Calculated properties

Hf5ZrN6 in P-62m, (10-10) surface, 9.5 Å film
functional: DFT-PBE
average DOS within approximately ±0.2 eV of the Fermi level: 0.557 states/eV per atom

FeI₂ (iron iodide), atomically thin sheet, +0.5% in-plane biaxial strain
functional: DFT-HSE06
remark: not the ground state; doubtful: this k-mesh is coarse for a metal
WF: 5.25 eV